Calculated properties

[PBEsol ΔSCF on r²SCAN+rVV10 geometries] bare NiSi(010), in the setting Pnma, whose b is the shortest axis, surface Ni atom (bonded to H and 4 Si, and to B of the adsorbate; 0.2 Å above the adsorbate-free surface's top heavy atom) beside intact adsorbed BH3, coverage 0.89 per nm² (remark: its lab check passed, but had no case like this; the thin slab distorts; the surface is metastable, as it has a lower form; its calibration, in a metal, may not carry over): binding energy of the Ni 2p3/2 photoemission line (zero at the Fermi level, calibrated using one measured line) = 853.05 eV